yttrium bismuth oxide (Y$_{2}$Bi$_{2}$O$_{7}$) [P2$_{1}$] / DFT (r2SCAN) / electronic permittivity: 5.10 / lowest optical vibration at Γ: 46 cm⁻¹ / highest vibration at Γ, with the longitudinal shift: 686 cm⁻¹ / mean frequency of the polar vibrations: 113 cm⁻¹
Ca$_{3}$LaHfTaO$_{9}$ [P2$_{1}$/c] / DFT (r2SCAN) / shear modulus: 72 GPa / Young's modulus: 186 GPa
BeGeO$_{3}$ [Aem2] / DD-RSH-CAM with spin-orbit coupling / computed band gap: 8.41 eV
rubidium auride (RbAu) [Fm-3m], (210)-oriented surface / DFT (r2SCAN) / surface energy: 0.19 J/m2
scandium monoxide (ScO) [P6$_{3}$/mmc] / DFT (r2SCAN) / phonon-limited resistivity at 300 K: 29.2 μΩ cm
Li$_{3}$Nb$_{2}$VMoRu$_{4}$Ge$_{4}$ [Cm], temperature: 300 / Boltzmann equation in PET-MAD, on a structure that the potential relaxed and DFT didn't / share of the lattice thermal conductivity that is tunnelling between modes at 300 K by the Boltzmann equation in a learned potential: 1.74 % / share of the heat-carrying phonons' scattering that is by four-phonon collisions at 300 K by the Boltzmann equation in a learned potential: 3.6 % / free path beyond which half of the heat is carried at 300 K by the Boltzmann equation in a learned potential: 60.0 nm / lattice thermal conductivity along a at 300 K by the Boltzmann equation in a learned potential: 12.52 W/(m K) / lattice thermal conductivity along b at 300 K by the Boltzmann equation in a learned potential: 12.79 W/(m K) / lattice thermal conductivity along c at 300 K by the Boltzmann equation in a learned potential: 14.30 W/(m K)
V$_{4}$Mn$_{3}$Al intermetallic [R3m] / DFT (r2SCAN) / shear modulus: 83 GPa / Young's modulus: 197 GPa
RbSnBi intermetallic [I-42d] / DFT (r2SCAN) / density: 5.78 g/cm³ / energy above competing phases: 5 meV/atom / cohesive energy: 2.44 eV/atom